Simulation summary

Q: What does r2SCAN+rVV10 give for As4 Cd1 In2 Si1 (I-42m) (at a temperature of 600 K)?
A: The lattice thermal conductivity along the a axis is 3.9 W/mK, the b-direction phonon thermal conductivity k_ph is 3.9 W/mK and the κ_ph ∥ c is 3.5 W/mK.